clean W(110) surface, reaction Mo(C6H6)2 → C12H11Mo* + H* (by C-H scission) at a full inhibitor layer of butanethiol (bound by BuSH → C4H9S* + ½ H2; 6.1 per nm²), less one molecule per cell,, 1.48 nm² supercell, gas pressure 10 Pa | transition-state theory on rev-vdW-DF2//r2SCAN+rVV10 (remark: not checked against measurements; a structure isn't fully relaxed; from a constrained structure, not a true saddle; the inhibitors move aside, over an unknown barrier; the reference layer relaxed to a lower form; the top may be a constrained point on the way into the layer; with estimated vibrations) | log10 of the reaction probability per collision (250 °C) -17.2
bare Ru(0001), bis(hexafluoroacetylacetonato)copper adsorbed on a full inhibitor layer of aniline (bound by aniline → C6H6N* + ½ H2; 1.9 per nm²), 1.57 nm² cell | r2SCAN+rVV10 | shortest distance from the molecule's Cu to the surface's Ru 2.80 Å | shortest distance from the molecule's O to the surface's Ru 2.23 Å | shortest distance from the molecule's Cu to an inhibitor's N 1.89 Å | height of the precursor's Cu above the undisturbed layer's top heavy atom 0.3 Å | net Bader charge of the adsorbed molecule -0.93 e
amorphous SiO2 with 4.1 OH per nm², RuO4 adsorbed on a full inhibitor layer of (dimethylamino)dimethyl(octyl)silane (bound by SiMe2(nOct)(NMe2) + H* → SiC10H23* + C2H7N; 2.8 per nm²), less one molecule per cell,, 1.45 nm² cell | r2SCAN+rVV10 (remark: a better pose may have been missed; one patch of a glass that a learned potential made; the reference layer relaxed to a lower form; the slab has a lower form) | shortest distance from the molecule's O to an inhibitor's H 2.40 Å | height of the precursor's Ru above the undisturbed layer's top heavy atom -3.4 Å | net Bader charge of the adsorbed molecule -0.06 e
TiN(100) (clean surface), reaction Mo(CO)6 → Mo(CO)5* + CO* at a full inhibitor layer of pyridine (bound by pyridine → C5H4N* + ½ H2; 4.5 per nm²), less one molecule per cell,, 1.78 nm² supercell, gas pressure 10 Pa | transition-state theory on optB88-vdW//r2SCAN+rVV10 (remark: not checked against measurements; its electronic state is in doubt; the product can fall back, so it assumes a further step that takes 1 s; with estimated vibrations) | log10 of the net rate per site in s⁻¹, ignoring competing reactions (150 °C) -12.2 | log10 of the net rate per site in s⁻¹, ignoring competing reactions (250 °C) -12.9 | log10 of the net rate per site in s⁻¹, ignoring competing reactions (350 °C) -13.4